DFT results

Crystal; System; Method; Remark; Reaction energy of the ligand's uptake [eV]
amorphous Al2O3 at zero adsorbate coverage; reaction AlCl3* + CO(g) → AlCl3(CO)* at a top Al atom (originally bonded to 3 O), surface unit cell of 1.11 nm²; rev-vdW-DF2//r2SCAN+rVV10; "not checked against measurements; a state may be metastable; one patch of a glass that a learned potential made"; -0.15